Formula & System & Method & Remark & Interaction energy ΔE$_{int}$ at 0.9 Å [eV] & Interaction energy ΔE$_{int}$ at 1 Å [eV] & Interaction energy ΔE$_{int}$ at 1.1 Å [eV] & Interaction energy ΔE$_{int}$ at 1.2 Å [eV] & Interaction energy ΔE$_{int}$ at 1.3 Å [eV] & Interaction energy ΔE$_{int}$ at 1.4 Å [eV] \\
\hline
beryllium–palladium neutral-atom pair in isolation & lowest electronic state found, relative to the separated-atom limit & scalar-relativistic r2SCAN & not checked against measurements & 48.39 & 27.88 & 15.63 & 8.237 & 3.692 & 0.870 \\